DFT results

With LDA, we obtain for CuNi<sub>2</sub>Co (P4/mmm) (remark: doubtful: it includes the strain energy of another functional's geometry) a mixing energy relative to Ni<sub>3</sub>Co and Cu<sub>3</sub>Co in the Pm-3m structure of 36.55 meV atom⁻¹.